First-principles data

Q: What does SCAN+rVV10 give for orthorhombic InAl2P2N [Imm2] (remark: doubtful)?
A: The hole mass (harmonic mean over directions) is 0.326 m_e.

Q: What does optPBE-vdW give for orthorhombic BeZn4S4Se [Imm2]?
A: The hole mass (harmonic mean over directions) is 0.433 m_e.

Task: estimate the r²SCAN+rVV10 result for orthorhombic Mg2PbSnSe4 [Pmm2].
Answer: hole mass (harmonic mean over directions) 0.327 m_e

Q: What does r²SCAN+rVV10 give for ZrHf2S2Se4 [P-3m1]?
A: The hole mass (harmonic mean over directions) is 0.284 m_e.

Q: What does DFT-LDA give for trigonal InGa2Al3Se3S3 [P31m]?
A: The hole mass (harmonic mean over directions) is 0.389 m_e, the energy of mixing from GaAlSeS and InAlSeS in the P3m1 structure is 1.367 meV/atom, the shear modulus (Hill average) is 20.32 GPa, the Young's modulus (Hill average) is 51.37 GPa, the highest zone-centre vibration of the computed cell is 427.1 cm⁻¹ and the Poisson's ratio (Hill average) is 0.264.

Task: estimate the r2SCAN meta-GGA result for tetragonal RbKAu4P2 [I-4].
Answer: hole mass (harmonic mean over directions) 0.284 m_e

Q: What does r2SCAN meta-GGA give for hexagonal Rb5NaH6 [P-62m]?
A: The hole mass (harmonic mean over directions) is 2.432 m_e, the highest zone-centre vibration of the computed cell is 826.7 cm⁻¹ and the energy of mixing from NaH and RbH in the P63/mmc structure is 29.79 meV/atom.

Q: What does DFT (PBEsol) give for monoclinic Cu4TaNb3O12 [C2] (remark: doubtful)?
A: The hole mass (harmonic mean over directions) is 4.582 m_e.

Task: estimate the DFT (PBEsol) result for monoclinic Fr2In2I3Br [Pm] (remark: doubtful).
Answer: hole mass (harmonic mean over directions) 0.961 m_e

Task: estimate the r2SCAN meta-GGA result for monoclinic BeCd3Se2Te2 [C2].
Answer: hole mass (harmonic mean over directions) 0.278 m_e, shear modulus (Hill average) 19.72 GPa, Young's modulus (Hill average) 52.30 GPa, highest zone-centre vibration of the computed cell 451.2 cm⁻¹, energy of mixing from Be2SeTe and Cd2SeTe in the I-42d structure 18.20 meV/atom and Poisson's ratio (Hill average) 0.326

Task: estimate the DFT-LDA result for triclinic CsTlAg2Br3Cl [P1].
Answer: hole mass (harmonic mean over directions) 0.676 m_e

Task: estimate the MN15-L result for Ag2GeSiSe4 [Fmm2].
Answer: hole mass (harmonic mean over directions) 0.592 m_e

Task: estimate the r²SCAN+D3(BJ) result for rhombohedral Sc2YGaN4 [R3m].
Answer: hole mass (harmonic mean over directions) 0.671 m_e

Task: estimate the DFT (PBEsol) result for monoclinic Ag2B2TeSe3 [C2].
Answer: hole mass (harmonic mean over directions) 0.256 m_e and highest zone-centre vibration of the computed cell 577.6 cm⁻¹

Task: estimate the r²SCAN+SOC result for orthorhombic Li2GeSe3 [Imm2].
Answer: hole mass (harmonic mean over directions) 0.970 m_e

Task: estimate the r2SCAN meta-GGA result for tetragonal CdBe4S4Se [I-4m2].
Answer: hole mass (harmonic mean over directions) 0.530 m_e

Q: What does r2SCAN meta-GGA give for monoclinic Al2Ga2GeO8 [C2/m]?
A: The hole mass (harmonic mean over directions) is 3.690 m_e, the highest zone-centre vibration of the computed cell is 887.9 cm⁻¹ and the energy of mixing from Ga4GeO8 and Al4GeO8 in the C2/m structure is 10.78 meV/atom.

Task: estimate the r2SCAN meta-GGA result for hexagonal RbZnP [P63/mmc].
Answer: hole mass (harmonic mean over directions) 0.217 m_e

Task: estimate the DFT (PBEsol) result for rhombohedral KSrP [R-3m] (remark: doubtful).
Answer: hole mass (harmonic mean over directions) 1.494 m_e

Q: What does r2SCAN meta-GGA give for SrBiF5 [C2/c]?
A: The hole mass (harmonic mean over directions) is 2.221 m_e.

Task: estimate the r2SCAN meta-GGA result for monoclinic Al3GaSiO8 [Cm] (remark: doubtful).
Answer: hole mass (harmonic mean over directions) 4.992 m_e

Q: What does rVV10 give for rhombohedral CaCdAsCl [R-3m]?
A: The hole mass (harmonic mean over directions) is 0.285 m_e, the shear modulus (Hill average) is 19.33 GPa, the Young's modulus (Hill average) is 50.14 GPa, the elastic constant C11 is 80.18 GPa and the elastic constant C12 is 35.84 GPa.

Q: What does DFT (PBEsol) give for orthorhombic SrAl2TeSe3 [Aem2]?
A: The hole mass (harmonic mean over directions) is 0.657 m_e, the shear modulus (Hill average) is 18.67 GPa, the Young's modulus (Hill average) is 46.77 GPa, the highest zone-centre vibration of the computed cell is 417.6 cm⁻¹, the energy of mixing from SrAl2Te4 and SrAl2Se4 in the P4/nbm structure is 15.25 meV/atom and the Poisson's ratio (Hill average) is 0.252.

Task: estimate the r2SCAN meta-GGA result for rhombohedral Sr2InRh3O8 [R3m] (remark: doubtful).
Answer: hole mass (harmonic mean over directions) 2.689 m_e